rhombohedral ordered InP0.25As0.25Sb0.5 [No. 160], (0001) biaxial strain, ε∥ = +2%, ε⊥ = 0 by PBE (remark: doubtful) -> average DOS within approximately ±0.2 eV of the Fermi level 0.056 states/eV per atom